* missing O atom with N added, near the boundary of amorphous Al2O3 on amorphous InGaZnO4, within non-crystalline InGaZnO4, 2.5 Å from interface no. 2: HISS (remark: one site in one model; the defect moves or rebonds away from this site; an unsure charge correction; the same calculation in HSE06 missed its lab check) transition level above valence band of amorphous InGaZnO4 (+5/+4) 1.63 eV